Simulation summary

Pb1 Ti3 (space group No. 194), same cell size and shape as Ti$_3$Al | DFT-LDA | computed energy gap: 0.00 eV
Ba1 K2 Si4 (space group No. 46) | DFT (PBEsol) | computed energy gap: 1.12 eV